Task: estimate the DFT (r2SCAN) result for delafossite PdCoO2 (remark: doubtful).
Answer: average DOS within approximately ±0.2 eV of the Fermi level 0.119 states/eV per atom

Task: estimate the DFT (PBE) result for B2 WMo(110) (9.0 Å slab).
Answer: mean nearest-neighbour distance 2.679 Å, z_max − z_min of the slab's atomic positions 6.630 Å and minimum nearest-neighbour distance 2.663 Å

Task: estimate the rSCAN result for NiTeSe (#156).
Answer: average DOS within approximately ±0.4 eV of the Fermi level 0.452 states/eV per atom

Q: What does hybrid DFT (HSE06) give for a two-dimensional structure of Pt2TeSSe2 (remark: doubtful)?
A: The ionization potential is 5.7 eV.